Simulation summary

With transition-state theory on HSE06-D3(BJ)//r²SCAN+rVV10, we obtain for the reaction O-BBr2* + H2O → O-BBr(OH)* + HBr (co-reactant's ligand exchange; following O-H* + BBr3 → O-BBr2* + HBr; the grafted B is bonded to one O of the surface) on α-cristobalite SiO2(101) with 4.9 single silanols per nm² (1.63 nm² cell) (remark: r2SCAN+rVV10 missed its lab check on barriers; the products lie above the transition state) a base-10 logarithm of the forward reaction rate constant (s⁻¹) from the adsorbed complex at 100 °C of 7.3, a base-10 logarithm of the forward reaction rate constant (s⁻¹) from the adsorbed complex at 200 °C of 8.5, a base-10 logarithm of the forward reaction rate constant (s⁻¹) from the adsorbed complex at 300 °C of 9.2 and a base-10 logarithm of the forward reaction rate constant (s⁻¹) from the adsorbed complex at 400 °C of 9.7.